Computed values

| formula | space group | method | remark | result |
|---|---|---|---|---|
| TiHf2NbC2 | Pm | MACE-MPA-0 (machine-learned potential) | - | G_VRH 64.14 GPa; modulus of elasticity (Hill average) 169.3 GPa; polycrystalline Poisson's ratio ν (Hill average) 0.320; longitudinal wave velocity of the polycrystalline aggregate 5.023 km/s; transverse sound velocity vt of the polycrystalline aggregate 2.586 km/s; θD from the mean sound velocity 349.2 K |
| Ta₃Mo₅ | P4mm, no. 99 | EAM (force field) | - | G_VRH 97.05 GPa; modulus of elasticity (Hill average) 255.3 GPa; elastic constant C11 345.9 GPa; elastic constant C12 169.2 GPa; elastic constant C13 171.5 GPa; elastic constant C33 354.8 GPa |
| ordered RbNaS₀.₅Te₀.₅ | P4mm, no. 99 | PET-OMat-S (machine-learned potential) | - | G_VRH 9.66 GPa; modulus of elasticity (Hill average) 24.55 GPa; elastic constant C11 32.96 GPa; elastic constant C12 6.36 GPa; elastic constant C13 13.56 GPa; elastic constant C33 27.69 GPa |
| MgAgCu₂ | I4/mmm, no. 139 | EAM (force field) | - | G_VRH 28.14 GPa; modulus of elasticity (Hill average) 77.54 GPa; elastic constant C11 129.2 GPa; elastic constant C12 91.65 GPa; elastic constant C13 98.85 GPa; elastic constant C33 115.5 GPa |
| ordered In₀.₂Ga₀.₈Sb | I4̄m2, no. 119 | PBEsol | - | G_VRH 27.69 GPa; modulus of elasticity (Hill average) 69.96 GPa; elastic constant C11 90.21 GPa; elastic constant C12 21.05 GPa; elastic constant C13 36.31 GPa; elastic constant C33 75.82 GPa |
| Ta₂NbWCu₂ | Cmmm, no. 65 | MACE-MPA-0 (machine-learned potential) | doubtful: the cell is unstable against strain in DFT | G_VRH 43.59 GPa; modulus of elasticity (Hill average) 121.2 GPa; polycrystalline Poisson's ratio ν (Hill average) 0.390; longitudinal wave velocity of the polycrystalline aggregate 4.243 km/s; transverse sound velocity vt of the polycrystalline aggregate 1.801 km/s; θD from the mean sound velocity 241.7 K |
| Ca₃MoO₆ | R3, no. 146 | PBEsol | - | G_VRH 53.05 GPa; modulus of elasticity (Hill average) 137.7 GPa; elastic constant C11 216.9 GPa; elastic constant C12 102.7 GPa; elastic constant C13 70.81 GPa |
| HfNb₂TaC₄ | P2/m, no. 10 | PET-OMat-S (machine-learned potential) | - | G_VRH 174.3 GPa; modulus of elasticity (Hill average) 432.4 GPa; polycrystalline Poisson's ratio ν (Hill average) 0.240; longitudinal wave velocity of the polycrystalline aggregate 6.934 km/s; transverse sound velocity vt of the polycrystalline aggregate 4.055 km/s; θD from the mean sound velocity 591.1 K |
| AlNbO₄ | F4̄3m, no. 216 | PBEsol | - | G_VRH 20.55 GPa; modulus of elasticity (Hill average) 57.52 GPa; elastic constant C11 112.8 GPa; elastic constant C12 86.44 GPa; elastic constant C44 27.70 GPa |
| Ga₂SbBi | P4̄m2, no. 115 | r2SCAN | - | G_VRH 28.07 GPa; modulus of elasticity (Hill average) 70.33 GPa; elastic constant C11 88.62 GPa; elastic constant C12 19.08 GPa; elastic constant C13 34.16 GPa; elastic constant C33 74.75 GPa |
| SrInAlTeSe3 | Aem2 | PBEsol | - | G_VRH 16.10 GPa; modulus of elasticity (Hill average) 40.80 GPa; Γ-point frequency of the computational cell's topmost phonon branch 363.1 1/cm; mixing enthalpy with respect to P4/nbm SrInAlTe₄ and P4/nbm SrInAlSe₄ 12.91 meV atom⁻¹; polycrystalline Poisson's ratio ν (Hill average) 0.267; longitudinal wave velocity of the polycrystalline aggregate 3.248 km/s |
| Ba₂BO₃Br | P3̄m1, no. 164 | MACE-MPA-0 (machine-learned potential) | - | G_VRH 18.16 GPa; modulus of elasticity (Hill average) 47.43 GPa; elastic constant C11 90.24 GPa; elastic constant C12 45.35 GPa; elastic constant C13 20.73 GPa; elastic constant C33 45.73 GPa |